Computed values

We ran DFT-r2SCAN on an O atom (bonded to 4 Zn; 3.21 Å from the defect) at interstitial H (charge +1; as a hydroxyl; nearest metals Zn at 2.2 Å, Zn at 2.3 Å, Zn at 2.4 Å, Zn at 2.5 Å and Zn at 2.6 Å) in amorphous In-Zn oxide (In:Zn = 1:5) (remark: such values missed their lab check; a learned potential made the glass) and found that its quadrupole coupling C_Q of ¹⁷O is 3.91 MHz and its field-gradient asymmetry η is 0.30.
We ran HSE06 on r2SCAN geometries on an O atom (bonded to 1 Ga and 2 Zn at 1.84 to 1.94 Å) (the higher in coupling of 2 such) in amorphous Ga-Zn oxide (Ga:Zn = 1:2) (defect-free, quenched sample 5) (remark: such values missed their lab check; a learned potential made the glass) and found that its quadrupole coupling C_Q of ¹⁷O is 5.49 MHz.
When an O atom (bonded to 1 In, 1 Ga and 1 Zn; 2.73 Å from the defect) at interstitial H (charge -1; as H on metal; nearest metals Zn at 1.7 Å, Ga at 1.9 Å, Zn at 2.4 Å, Ga at 2.5 Å and In at 3.4 Å) in amorphous mixed oxide of indium, gallium and zinc in the atomic proportions 1:2:1 is calculated with LAK on r2SCAN geometries (remark: such values missed their lab check; a learned potential made the glass; usually not the lowest form at this charge), the quadrupole coupling C_Q of ¹⁷O is 4.71 MHz.
We ran LAK on r2SCAN geometries on an O atom (bonded to 3 Ga; 1.81 Å from the defect) at interstitial H (charge -1; as a hydroxyl; nearest metals Ga at 2.4 Å, Ga at 2.5 Å, Ga at 2.5 Å, Ga at 2.7 Å and Ga at 2.8 Å) in amorphous In-Ga oxide (In:Ga = 1:5) (remark: such values missed their lab check; a learned potential made the glass; metals trap two of the electrons, and in HSE06 such forms are almost never as stable as charge +1) and found that its quadrupole coupling C_Q of ¹⁷O is -2.68 MHz.